- zinc-blende silicon carbide, carbon-site vacancy, total magnetic moment 1 μB for q = +1 and 0 μB for q = 0: DFT-r2SCAN (remark: such values missed their lab check) reorganization energy in charge state +1, from the optimized geometry of charge state 0 0.68 eV, HR factor, q = +1, starting at the q = 0 geometry 17, effective phonon frequency ħΩ for charge state +1 in the +1/0 configuration coordinate diagram 37 meV, reorganization energy in charge state 0, from the optimized geometry of charge state +1 0.53 eV, HR factor, q = 0, starting at the q = +1 geometry 12, effective phonon frequency ħΩ for charge state 0 in the +1/0 configuration coordinate diagram 38 meV
- amorphous InGaZnO4 (cooled at 3 K/ps), Zn atom (neighbours O at 1.99, 2.00 and 2.13 Å; H at 1.65 Å; nearest metal Zn at 2.64 Å; 1.65 Å from the defect) at an O vacancy holding one H (charge -1; as H on metal; the missing O was bonded to 2 Ga and 2 Zn; nearest metals Ga at 1.6 Å, Zn at 1.7 Å, Zn at 2.0 Å, Ga at 2.5 Å and Zn at 3.4 Å): HSE06 on r2SCAN geometries (remark: such values missed their lab check; a learned potential made the glass; it may ionize in a larger cell; metals trap two of the electrons, and in HSE06 such forms are almost never as stable as charge +1) ⁶⁷Zn NMR quadrupolar coupling parameter C_Q 15.1 MHz, quadrupolar asymmetry 0.56
- phosphorus substituted for titanium at the (101) twin boundary in C54-structured TiSi2, substituting on the most open Ti site, one solute atom per 0.80 nm², with a the shortest axis and c the longest: DFT-r2SCAN (remark: not checked against measurements) E_seg vs. substitutional solute in bulk TiSi2 (E_seg < 0: segregation favored) -0.56 eV
- amorphous oxide of Ga and Zn in the atomic ratio 2:1, Ga atom (with a share of the trapped electrons; neighbours O at 1.86, 1.88 and 2.03 Å; nearest metal Ga at 2.72 Å; 1.51 Å from the defect) at an O vacancy (charge 0; the missing O was bonded to 2 Ga and 1 Zn; nearest metals Ga at 1.5 Å, Ga at 1.7 Å, Zn at 2.6 Å, Zn at 3.2 Å and Ga at 3.6 Å): r2SCAN ΔSCF (remark: not checked against measurements; a learned potential made the glass) Ga 2p core-level binding energy shift relative to the Ga average in the defect-free film -0.14 eV
- a free-standing (100) film of 8 cation layers cut from tetragonal (P42/nmc) Hf0.5Zr0.5O2, indexed on a 3.6 × 3.6 × 5.2 Å cell, Hf and Zr in alternate planes, 1×2 cell, bare: r2SCAN on r2SCAN+rVV10 geometries (remark: not checked against measurements; it may have no barrier to the lower form; only metastable) surface formation energy (mean of both faces) 1.60 J/m2, excess energy over the monoclinic bulk crystal (space group P21/c) 576.4 meV per cation, abs(E_vac(top face) − E_vac(bottom face)) 0.38 eV
- pristine Ti(0001), O atom (in C4MoO4; bonded to C) of reacted Mo(CO)6 (split into C4MoO4 (on Ti), C (on Ti), O (on Ti) and CO (on Ti)), adsorption density 0.84 nm⁻²: PBEsol ΔSCF on r2SCAN+rVV10 geometries (remark: its lab check passed, but had no case like this; other products may be lower; a charge-transfer final state, so the main line may lie higher) O 1s BE (vs. EF, one-point calibration to experiment) 532.03 eV
- aqueous cleavage of the Si-H bond of Si-H on the dimer of a nine-atom cage cut from Si(100) and capped with H (a cluster model of silicon) by HF2⁻ with NH4⁺, 3 extra explicit H2O, [preassociated etchant] = 1 M, associative mechanism: LC-ωPBE-D3(BJ)/SMD//B3LYP-D4 (remark: this method missed its lab check) Gibbs free energy barrier at 25 °C (largest rise from the reactants or any preceding minimum) 125.9 kJ/mol, log10(k_Eyring/s⁻¹) per bond at 25 °C with 1 mol/L pre-associated etchant -9.3
- aqueous conversion of [Zn(C2H6O7P2)(H2O)4] (octahedral, singlet, ligand bound by 2 phosphoryl O, protonated at alcohol O and phosphoryl O ×2) to [Zn(C2H6O7P2)(H2O)4] (trigonal bipyramidal, singlet, ligand bound by 1 phosphoryl O, protonated at alcohol O and phosphoryl O ×2), ligand, in any protonation state: 1-hydroxyethane-1,1-diphosphonate: PBE0-D3(BJ)/SMD//B3LYP-D4 with no outer waters (remark: not checked against measurements) standard Gibbs free energy change at 25 °C 12.8 kJ/mol
- OH-terminated amorphous SiO2 (4.1 OH nm⁻²), etch step (*O)2SiF2 + ClF3(g) → (*O)SiF3 + *OClF2 (ClF3 breaking the Si-O back bond; once the site has reacted with 1 HF), Si site with initial bond lengths Si-F 1.57, 1.58 Å and Si-O 1.60, 1.61 Å, breaking the 1.61 Å bond, 1.45 nm² cell: r2SCAN+rVV10 (remark: one patch of a glass that a learned potential made; one site of one small amorphous model; the surface is metastable, as it has a lower form) μ⊥(products adsorbed) − μ⊥(initial surface) per cell, positive toward the vacuum -0.14 e Å
- cubic indium sesquioxide, selenium replacing oxygen, charge +1, spin 1/2, about C1 symmetry, nucleus: O with 4 In at 2.17 to 2.26 Å, 3.31 Å from the atom with the most spin: DFT-HSE06 (remark: this charge is never the stable one) p-orbital spin population in the atom's PAW sphere 0.030 electrons
- diffusion of subsurface O toward the Cu(111) surface, initial state: most stable site 2.15–4.3 Å deep, final state: most stable subsurface site down to 2.15 Å, moving atom: the most weakly adsorbed of 3 O per cell (5.9 nm⁻²), others remain adsorbed: BEEF-vdW on rescaled rev-vdW-DF2 geometries (remark: not checked against measurements; metastable, as a structure with another adatom moved lies lower; a lower minimum on the inner side makes the barrier from there higher; the saddle leads to a state with another adatom moved) overall energy barrier without zero-point correction 0.30 eV
- adsorbate-free (-111) face of monoclinic-phase HfO2, band of the antisymmetric Hf-O stretch of O bonded to two Hf (one mode per cell) at the reacting site after the step HfCl3* → HfCl2* + Cl* (earlier: HfCl4 dissociates at its bond to Cl), supercell cross-section 1.3 nm²: rev-vdW-DF2 (remark: the product may have lower forms) mean bond length ⟨r⟩ of the stretching bonds 1.948 angstrom